r2SCAN gives La2Ni3RuP4 (P-4m2) a C11 of 230 GPa, a C12 of 102 GPa, a C13 of 99.4 GPa, a C33 of 216 GPa, a C44 of 100 GPa and a C66 of 64.8 GPa.

r2SCAN+rVV10 predicts that MnV2Te6 (C2/m) has a C46 of 11.7 GPa.

r2SCAN+rVV10 gives C6H3O3NI2 (P-1) a C44 of 9.6 GPa, a C55 of 5.2 GPa, a C66 of 17.7 GPa, a C14 of 0.4 GPa, a C15 of -1.3 GPa and a C16 of -5.8 GPa.

r2SCAN gives La3IrGa3Ge2 (P-62m) a C11 of 105 GPa, a C12 of 57.6 GPa, a C13 of 56.5 GPa, a C33 of 173 GPa and a C44 of 66.1 GPa.

r2SCAN+rVV10 gives AgGaSnSe4 (I-4) a C11 of 47.6 GPa, a C12 of 21.4 GPa, a C13 of 30.9 GPa, a C33 of 50.5 GPa, a C44 of 25.4 GPa and a C66 of 21.9 GPa.

r2SCAN+U predicts that Ga2VO4 (Imma) has a C11 of 285 GPa, a C12 of 112 GPa, a C13 of 153 GPa, a C22 of 351 GPa, a C23 of 161 GPa and a C33 of 322 GPa.

r2SCAN+rVV10 predicts that Ba2SnTe3 (C2/c) has a C11 of 69.1 GPa, a C12 of 7.4 GPa, a C13 of 25.4 GPa, a C22 of 70.8 GPa, a C23 of 6.5 GPa and a C33 of 66.7 GPa.

r2SCAN predicts that Ca2InNbO6 (P21/c) has a C44 of 92.2 GPa, a C55 of 77.2 GPa, a C66 of 82.4 GPa, a C15 of 0.7 GPa, a C25 of -5.7 GPa and a C35 of 10.7 GPa.

r2SCAN gives Hf4O (Fdd2) a C11 of 280 GPa, a C12 of 93.8 GPa, a C13 of 72.9 GPa, a C22 of 233 GPa, a C23 of 126 GPa and a C33 of 216 GPa.

r2SCAN+rVV10 gives La6InBi2Te3 (C2/m) a C44 of 58.6 GPa, a C55 of 23.4 GPa, a C66 of 18.8 GPa, a C15 of 18.0 GPa, a C25 of -9.6 GPa and a C35 of -7.0 GPa.

r2SCAN gives Ca3Ni4Si2 (C2/m) a C44 of 58.3 GPa, a C55 of 21.2 GPa, a C66 of 28.1 GPa, a C15 of -9.5 GPa, a C25 of 6.6 GPa and a C35 of 7.4 GPa.

r2SCAN gives CaCuTeF (P4/nmm) a C11 of 122 GPa, a C12 of 29.3 GPa, a C13 of 46.9 GPa, a C33 of 82.3 GPa, a C44 of 6.4 GPa and a C66 of 17.5 GPa.